Q: What does BEEF-vdW on rev-vdW-DF2 geometries give for an ordered monolayer of the thiol C10H5F17S (R-SH → RS* + ½ H2, R = 1H,1H,2H,2H-perfluorodecyl) on bare TiC(100) (3.06 molecules per nm², 2 per cell) (remark: not checked against measurements)?
A: The energy change per molecule on reaction of the gas with the uncoated surface (negative if energy is released) is -1.29 eV and the substrate work function before coating is 4.65 eV.

Q: What does r2SCAN+rVV10 give for BN (boron nitride) in No. 194 (layered hexagonal form, [2-1-10] tension, lateral stresses zero)?
A: The minimum acoustic wave modulus ρv_min² (18.8% strain in tension) is 5.9 GPa and the minimum acoustic wave modulus ρv_min² (22.5% strain in tension) is 9.4 GPa.

Q: What does PBEsol ΔSCF on r2SCAN+rVV10 geometries give for a C atom (bonded to H and 2 C, and to Ni of the surface) of intact adsorbed CoCp2 on bare NiSi(010), in the setting Pnma, whose b is the shortest axis (coverage 0.89 per nm²) (remark: its lab check passed, but had no case like this; the thin slab distorts; the surface is metastable, as it has a lower form; partly dissociated, with a bond stretched by over 18%; a bond of the surface opens)?
A: The binding energy of the C 1s photoemission line (zero at the Fermi level, calibrated using one measured line) is 284.24 eV.

Q: What does r2SCAN+rVV10 give for the band of the rock of CH3 bonded to N (mixed with the antisymmetric N-C stretch of CH3 bonded to N; the 3rd highest in wavenumber of 3 such; 6 modes per cell) at the reacting site after the step Mg-O-H* + Hf(NMe2)4 → Mg-O-Hf(NMe2)3* + HNMe2 (earlier: MgCp2 binds at O-H and loses Cp as CpH, then H2O replaces the grafted group's Cp with OH, releasing CpH) on α-cristobalite SiO2(101) with 4.9 single silanols per nm² (1.6 nm² cell) (remark: not checked against measurements; the product may have lower forms)?
A: The I_IR per cell (E ⊥ surface) is 7.4 km/mol.

Task: estimate the rev-vdW-DF2 result for an ordered monolayer of the alcohol C12H26O (R-OH → RO* + ½ H2, R = dodecyl) on clean RuAl(110) surface (areal density 3.99 nm⁻², 1-molecule supercell) (remark: not checked against measurements; r2SCAN+rVV10's magnetism here may be an artefact).
Answer: energy change per molecule on reaction of the gas with the uncoated surface (negative if energy is released) -2.03 eV, area-normalized reaction energy with respect to the uncoated substrate and the vapor (negative values favorable) -8.1 eV/nm² and substrate work function before coating 4.95 eV

Task: estimate the LC-ωPBE-D3(BJ)/SMD//B3LYP-D4 result for Ge–Si bond scission in aqueous GeH(SiH3)(OH)-SiH3, a molecular model of SiGe, by H2O with the aid of H3PO4 (with 3 extra water molecules treated explicitly, 1 mol L⁻¹ etchant, direct pathway involving no adduct) (remark: this method missed its lab check; in ωB97M-V/SMD it lies below a neighboring minimum, so is no barrier from that side).
Answer: ΔG(separated reactants → TS2) at 25 °C (H transfer) 173.7 kJ mol⁻¹ and ΔG(TS3, 2 H transfers) vs. separated reactants at 25 °C 167.1 kJ mol⁻¹

Task: estimate the G0W0@ωB97X-D3(BJ)//ωB97X-D3(BJ) result for gaseous IrCp(C4H6) (name: (butadiene)(cyclopentadienyl)iridium) (remark: not checked against measurements).
Answer: vertical ionization energy from occupied level 1 (counted from the HOMO, degenerate levels as one) 7.3 eV, vertical ionization energy from occupied level 2 (counted from the HOMO, degenerate levels as one) 8.0 eV, vertical ionization energy from occupied level 3 (counted from the HOMO, degenerate levels as one) 8.3 eV, vertical ionization energy from occupied level 4 (counted from the HOMO, degenerate levels as one) 8.6 eV, vertical ionization energy from occupied level 5 (counted from the HOMO, degenerate levels as one) 8.8 eV and vertical ionization energy from occupied level 6 (counted from the HOMO, degenerate levels as one) 10.4 eV

Q: What does optB88-vdW//rev-vdW-DF2 give for CHNH2(ads) → CHNH(ads) + H(ads) on Al-terminated Ni2Al3(10-11) (remark: the same calculation in rev-vdW-DF2 missed its lab check)?
A: The E_TS − E_IS, with the adsorbed reactant as initial state is 1.06 eV.

Q: What does harmonic transition-state theory on optB88-vdW//rev-vdW-DF2 give for the surface reaction SiCl4* → SiCl3* + Cl* on silicon-terminated tetragonal MoSi2(112) precovered with 8.1 CO/nm² (surface cell area 1.24 nm²) (remark: the same calculation in rev-vdW-DF2 missed its lab check on clean surfaces' barriers; the surface itself rearranges; the layer rearranges into a lower form than its reference; an adsorbed state may be short-lived; the layer has a lower arrangement that the search missed; counts from the reactant's rearranged layer; the top may be too high, as its layer is in a higher form than the reactant's; may include a further rebuilding of the surface; may be too fast, as any rise to the separated fragments isn't counted)?
A: The log10(k_1/s⁻¹), forward step, T = 200 °C is 0.5, the log10(k_1/s⁻¹), forward step, T = 300 °C is 2.5 and the log10(k_1/s⁻¹), forward step, T = 400 °C is 3.9.

Q: What does HSE06 give for Sn_La in hexagonal lanthanum(III) oxide in No. 164 (total spin moment of 1 μB in the 0 charge state and 0 μB in the -1 charge state) (remark: one charge is never the lowest (negative U))?
A: The mass-weighted structural difference ΔQ = (Σ m_i ΔR_i²)^½ between charge states 0 and -1 is 2.92 amu^½ Å and the max. atomic displacement, 0/-1 is 0.19 angstrom.

Task: estimate the r2SCAN on HSE06 geometries result for Ag_Si in 4H-carborundum (4H polytype, charge 0, spin 3/2, on the hexagonal site of Si, about C3v symmetry, nucleus: Si with 4 C at 1.85 to 1.88 Å, 3.12 Å from the atom with the most spin, mean of 3 alike) (remark: the isotropic part lacks core polarization).
Answer: ²⁹Si Fermi contact term 4.54 MHz and ²⁹Si anisotropic hyperfine parameter b (with A∥ = a + 2b) -0.18 MHz

Q: What does rev-vdW-DF2 give for the dissociation of Ir(acac)3* into Ir(acac)2* and acac* on Ir(211) with 5.5 preadsorbed H atoms per nm² (1.82 nm² cell, acac: acetylacetonate) (remark: this method missed its lab check on clean surfaces' barriers; DFT didn't follow the whole path; the clean surface's value is doubtful; it binds differently on the clean surface)?
A: The transition-state energy relative to that on the clean surface, both referenced to the gas phase is 1.27 eV.

Task: estimate the LAK on r2SCAN geometries result for a metal with a share of the trapped electrons at an O vacancy holding one H (charge -1; with two electrons trapped on metals) in amorphous indium gallium zinc oxide with an atomic ratio of In:Ga:Zn = 1:2:1 (remark: such values missed their lab check; a learned potential made the glass; some sites may ionize in a larger cell; most sites are probably less stable than at charge +1).
Answer: ⁶⁷Zn nuclear quadrupole coupling constant C_Q (mean absolute value, 7 sites with Zn in that position) 21.3 MHz, minimum magnitude of the ⁶⁷Zn quadrupolar coupling constant C_Q over 7 sites where that atom is Zn 16.6 MHz, 7-site maximum of the magnitude of C_Q = eQV_zz/h for Zn-67 where the atom in question is Zn 29.6 MHz and 1σ width of the distribution of zinc-67 quadrupolar coupling (C_Q) magnitudes over 7 Zn sites 5.7 MHz

Q: What does r2SCAN give for a Ga atom (neighbours O at 1.84, 1.87, 1.88 and 1.90 Å; nearest metal Ga at 2.96 Å) in amorphous indium gallium zinc oxide with an atomic ratio of In:Ga:Zn = 2:3:1 (pristine, quenched model 4) (remark: not checked against measurements; a learned potential made the glass)?
A: The initial-state Ga 1s core-level binding energy shift relative to the Ga average in the defect-free film is 0.39 eV.

Task: estimate the PBE0-D3(BJ)/SMD//B3LYP-D4 result for Ge–Ge bond rupture on HF2⁻ attack in aqueous medium (germanium represented by the cluster Ge(GeH3)(OH)2–GeH3) (6 additional explicit H₂O, etchant at 1 mol L⁻¹, associative reaction path) (remark: this method missed its lab check).
Answer: relative Gibbs energy of the pre-reactive complex (25 °C, separated reactants as zero) 11.1 kJ mol⁻¹, ΔG‡(TS1) relative to separated reactants (Ge–F formation + 2 H transfers, 25 °C) 60.1 kJ mol⁻¹, free-energy difference at 25 °C (first intermediate, an adduct, minus separated reactants) 41.7 kJ mol⁻¹, free energy of the Ge–Ge cleavage transition state TS2 at 25 °C relative to the reactants at infinite separation 117.2 kJ mol⁻¹, Gibbs free energy of the second intermediate (bond cleaved, new group on the central atom) relative to the separated reactants at 25 °C 107.4 kJ mol⁻¹ and ΔG(separated reactants → product complex) at 25 °C 21.7 kJ mol⁻¹

Q: What does rev-vdW-DF2 give for an adsorbed Na monomer on the clean (001) surface of beta-Mo2N?
A: The minimum adatom–N distance at the TS of the lowest-barrier hop is 2.92 angstrom, the vertical distance above the clean surface's outermost atom at the saddle of the minimum-barrier hop is 2.43 angstrom, the Bader charge at the transition state for the most favourable hop is 0.68 e and the absolute Hirshfeld spin moment of the adatom at the saddle point of the easiest hop is 0.00 μB.

Q: What does HISS give for H_i-C_O in cubic indium sesquioxide (total spin moment of 1 μB in the +2 charge state and 0 μB in the +1 charge state) (remark: it has rearranged away from the named sites; one charge is never the lowest (negative U); the host also self-traps holes; such values missed their lab check)?
A: The photoluminescence linewidth at 0 K for recombination of a valence-band hole with the defect in charge state +1 is 0.48 eV.

Task: estimate the DD-PBE0 on HSE06 geometries result for P_Si-F_O in ZrSiO4 (zirconium(IV) silicate) in No. 141 (charge -1, spin 1/2, about C1 symmetry, nucleus: Zr with 7 O at 2.14 to 2.33 Å and 1 F at 2.18 Å, with the most spin) (remark: hardly checked against measurements for such a metal; this charge is never the stable one; the orbital term is left out, and may be large; the isotropic part lacks core polarization).
Answer: anisotropic component (A∥ − A_iso)/2 of the ⁹¹Zr hyperfine tensor 12.0 MHz

Q: What does r2SCAN on HSE06 geometries give for S_Ge-Bi_Ge in germanium-I (experimental lattice parameters, q = 0, S = 1/2, approximately Cs symmetry) (remark: this charge is never the stable one; sensitive to the k-mesh)?
A: The total spin population on the Bi atoms is 0.02 electrons, the total spin population on the Ge atoms is 0.85 electrons and the total spin population on the S atoms is 0.13 electrons.

Q: What does r2SCAN give for H_i-H_i in zinc-blende aluminium arsenide (charge 0, atom: As with 4 Al at 2.46 to 2.49 Å, 2.5 Å from the defect)?
A: The QTAIM atomic charge of As in the ground state is -1.96 e and the shift in the QTAIM atomic charge of As from its value in the defect-free crystal is 0.03 e.

Task: estimate the HSE06 result for Y_Hf-S_O in m-hafnium dioxide (global-minimum configuration found for each charge state) (remark: not checked against measurements).
Answer: hydrostatic strain-induced shift in formation energy for charge state q = -1 at ΔV/V = -1.5%, with E_F at the valence band maximum 189 meV, hydrostatic strain-induced shift in formation energy for charge state q = -1 at ΔV/V = +1.5%, with E_F at the valence band maximum -196 meV, strain-induced shift in formation energy under -2% in-plane biaxial strain on (001), q = -1, E_F = E_VBM 947 meV, strain-induced shift in formation energy under +2% in-plane biaxial strain on (001), q = -1, E_F = E_VBM -821 meV, strain-induced shift in formation energy for charge state q = -1 with E_F at the valence band maximum, uniaxial stress along [100], ε = -1% 76 meV and strain-induced shift in formation energy for charge state q = -1 with E_F at the valence band maximum, uniaxial stress along [100], ε = +1% -86 meV

Task: estimate the r2SCAN result for La_Ca in CaF2 (calcium difluoride) in No. 225 (N↑ − N↓ equivalent to 1 μB at q = 0 and 0 μB at q = -1, higher-lying local minimum at q = -1) (remark: one charge would lose its carrier to a band; from an extrapolated curve; such values missed their lab check).
Answer: ΔE_rel at q = -1, initial geometry q = 0 0.96 eV and Huang-Rhys parameter for charge state -1, from the relaxed geometry of charge state 0 21

Task: estimate the r2SCAN result for an O atom (bonded to 2 Ga and 2 Zn; 3.06 Å from the defect) at an O vacancy with one H 3.6 Å away (charge -1; as H on metal; the missing O was bonded to 4 Zn; the metals nearest to the vacant site are Zn at 1.6 Å, In at 1.6 Å, Zn at 1.9 Å, Zn at 3.3 Å and Zn at 3.5 Å) in amorphous indium gallium zinc oxide with an atomic ratio of In:Ga:Zn = 1:3:6 (remark: such values missed their lab check; a learned potential made the glass; metals trap two of the electrons, and in HSE06 such forms are almost never as stable as charge +1; the sign means little, as η is near 1).
Answer: C_Q(¹⁷O) -3.30 MHz and EFG asymmetry parameter η 0.94

Task: estimate the HSE06//r2SCAN+rVV10 result for F-for-OH exchanged GaN(10-10) at 2.0 per nm², with one OH on each top Ga and one H on each top N before the exchange (0.99 nm² surface cell).
Answer: energy of the highest occupied electronic state in the slab's upper half, with the vacuum level at zero -7.58 eV and LUMO level of the upper half of the slab relative to vacuum -3.75 eV

Q: What does PBEsol on r2SCAN geometries give for dissolved Re in NiAl in Pm-3m (rich limits set by the pure elements or spontaneous vacancies, ignoring other compounds) (remark: the same calculation in r2SCAN missed its lab check)?
A: The equilibrium activation energy for diffusion by the Ni vacancy mechanism, relative to its most stable site (Ni-rich limit) is 4.75 eV and the equilibrium activation energy Q for diffusion via Ni vacancies in the Al-rich limit, measured from its lowest-energy site is 3.43 eV.

Q: What does HSE06 give for Ag_i in zinc-blende aluminium antimonide (remark: a lower state may be missing; spin-orbit coupling matters here, and is left out; less sure for a partly filled d or f shell; a charge may not be stable; this method missed its lab check)?
A: The transition level ε(+1/0) measured from the VBM is 1.36 eV and the transition level ε(+1/0) measured down from the CBM is 0.39 eV.

Task: estimate the HSE06 on r2SCAN geometries result for an O atom (bonded to 1 In, 2 Ga and 1 Zn; 2.79 Å from the defect) at an O vacancy with one H 4.4 Å away (charge +1; as H on metal; the missing O was bonded to 2 Ga and 1 Zn; the metals nearest to the vacant site are Ga at 1.8 Å, Ga at 2.0 Å, Zn at 2.7 Å, Zn at 2.9 Å and Zn at 3.2 Å) in amorphous InGaZnO4 generated with a cooling rate of 3 K/ps (remark: such values missed their lab check; a learned potential made the glass).
Answer: C_Q(¹⁷O) 2.39 MHz

Q: What does r2SCAN+rVV10//rev-vdW-DF2 give for cyclo[C(CH(CH3)2)CHCHC(CH3)(O)CHCH](ads) + O(ads) → cyclo[C(C(CH3)2)CHCHC(CH3)(O)CHCH](ads) + OH(ads) on Ru(10-11) (remark: not checked against measurements)?
A: The reaction energy for separately adsorbed reactants and products is 0.01 eV.

Q: What does r2SCAN+rVV10 give for a free-standing (100) slab of antipolar orthorhombic (Pbca) Hf0.5Zr0.5O2 with 6 cation layers (indices defined for lattice constants 10.0, 5.2, 5.1 Å, hafnium and zirconium occupying alternate planes, double-sided adsorption with 2 NH3 per side in a 27 Å² cell) (remark: the same calculation in HSE06 missed its lab check; sensitive to the arrangement of H; the k-mesh can miss a band edge)?
A: The average bulk-referenced IP of the two surfaces is 4.63 eV.

Q: What does rev-vdW-DF2 give for an ordered monolayer of the sulfonic acid C10H5F17O3S (R-SO3H → RSO3* + H*, R = 1H,1H,2H,2H-perfluorodecyl, H* on a surface anion) on clean rutile TiO2(110) (areal density 2.09 nm⁻², 2-molecule supercell) (remark: this kind of calculation missed its lab check; sensitive to the slab's thickness; such changes were mostly too negative)?
A: The WF shift vs. uncoated substrate (flat-band vacuum-level step) is -0.09 eV.

Task: estimate the r2SCAN+rVV10 result for the band of the in-plane vibration of H bonded to three Rh (the lower in wavenumber of 2 such; 2 modes per cell) at the reacting site after the step H2 → H* + H* (H2 dissociates at a bond to H) on Rh(111) with no preadsorbed species (cell area 1.0 nm²) (remark: such values missed their lab check in r2SCAN+rVV10; the product may have lower forms).
Answer: min. harmonic freq. in the band 736 cm^-1 and harmonic vibrational frequency of the band's highest mode 751 cm^-1

Task: estimate the HSE06 result for Co_Ti in tetragonal strontium titanium oxide (charge 0, spin 1/2, about C1 symmetry, nucleus: O with 1 Ti at 1.93 Å, 1 Co at 1.94 Å and 4 Sr at 2.66 to 2.78 Å, 1.94 Å from the atom with the most spin) (remark: some of the distortion may be the host's own).
Answer: ¹⁷O Fermi contact term -3.35 MHz, axial component of the ¹⁷O hyperfine tensor, (A∥ − A_iso)/2 -4.88 MHz, ¹⁷O NQCC -5.13 MHz, EFG asymmetry parameter η 0.14, site spin magnetisation (Voronoi-cell integration) 0.005 electrons and p-projected spin magnetization within the atom's PAW sphere 0.002 electrons